Simulation summary

InGaZnO4 quenched into the amorphous state at 3 K ps⁻¹, O atom (neighbours Ga at 1.83 Å (which has 4 O), In at 2.05 Å (5 O), In at 2.23 Å (6 O)), sample 5, generated by quenching, no defect introduced, smeared by 1 eV, energy axis anchored to the peak position measured for ZnO by r2SCAN with half a core hole (remark: such values missed their lab check; a learned potential made the glass) => onset of the O K-edge absorption (where the cross-section reaches 0.25 Mb) 531.60 eV, centroid of the O K-edge absorption (over 528 to 548 eV) 538.72 eV, peak energy of the O K-edge absorption (1st of 4 peaks) 534.0 eV, peak energy of the O K-edge absorption (2nd of 4 peaks) 536.2 eV, peak energy of the O K-edge absorption (3rd of 4 peaks) 540.8 eV, peak energy of the O K-edge absorption (4th of 4 peaks) 546.3 eV
amorphous 2:1:3 indium-gallium-zinc oxide, O atom (neighbours Ga at 1.91 Å (which has 5 O), Zn at 2.07 Å (4 O), Zn at 2.08 Å (5 O), In at 2.31 Å (6 O), In at 2.43 Å (6 O)), lower-energy rearrangement of defect-free quenched sample 6, with a broadening of 1 eV, photon energies calibrated to the peak measured for ZnO by LAK with a full core hole on r2SCAN geometries (remark: such values missed their lab check; a learned potential made the glass) => onset of the O K-edge absorption (where the cross-section reaches 0.25 Mb) 531.78 eV, centroid of the O K-edge absorption (over 528 to 548 eV) 538.83 eV, peak energy of the O K-edge absorption (1st of 4 peaks) 533.2 eV, peak energy of the O K-edge absorption (2nd of 4 peaks) 536.1 eV, peak energy of the O K-edge absorption (3rd of 4 peaks) 538.1 eV, peak energy of the O K-edge absorption (4th of 4 peaks) 541.1 eV